Calculations on rhombohedral lanthanum orthoferrite (R-3c) with r²SCAN yield a net magnetization of 0.80 Bohr magnetons per atom. Experiment gives LaFeO3 (orthorhombic perovskite, Pnma) a saturation moment per atom of 0.0088 μB (single crystal, in a saturating field, weak ferromagnetic moment of canted antiferromagnet, bulk).

Calculations on tetragonal Pb3Ru4Mn (I4/mmm) with WC yield a net magnetization of 0.00 Bohr magnetons per atom.

With r²SCAN, we obtain for monoclinic MoLuO4 (C2/c) a net magnetization of 0.17 Bohr magnetons per atom.

With BLYP, we obtain for trigonal Cu2Ni3Ru (P3m1) a net magnetization of 0.24 Bohr magnetons per atom.

With PBEsol+SOC, we obtain for monoclinic NiC2N2SeS (Cm) (ferromagnetic alignment) a net magnetization of 0.29 Bohr magnetons per atom.

With LDA, we obtain for tetragonal NiTl2Cl5 (I4mm) a net magnetization of 0.12 Bohr magnetons per atom.

With BLYP, we obtain for monoclinic ordered Ba0.5Ca0.5RhO4 (C2) a net magnetization of 0.15 Bohr magnetons per atom.

Calculations on BaCaMn4As4 (Pm) (+1% biaxial strain in the (001) plane) with PBEsol yield a net magnetization of 0.01 Bohr magnetons per atom.

With optB86b-vdW+SOC, we obtain for tetragonal Mn4HfSc5 (P4/mmm) a net magnetization of 1.14 Bohr magnetons per atom.

With SOGGA11, we obtain for tetragonal Ag4Cu4Co (I4/mmm) (remark: not the ground state) a net magnetization of 0.16 Bohr magnetons per atom.

Calculations on rhombohedral FeRuMg2O6 (R3) (R3 atomic arrangement with 54% mixed pairs) with MGGAC (remark: doubtful) yield a net magnetization of 0.80 Bohr magnetons per atom.

Calculations on VCo6Ge (P4/mmm) (-1.5% biaxial strain in the (001) plane) with optB88-vdW yield a net magnetization of 0.51 Bohr magnetons per atom.